Simulation summary

Crystal  Space group  Theory  Mass density [g/cm^3]  Mean nearest-neighbour (NN) spacing [angstrom]  Lattice constant a [angstrom]  Lattice parameter b [angstrom]  Unit-cell parameter c [angstrom]  Average bond length from Se to its 3 closest atoms [angstrom]
triclinic ZnInGaSe₂STe  P1  r2SCAN  4.997  2.418  5.803  5.851  6.793  2.505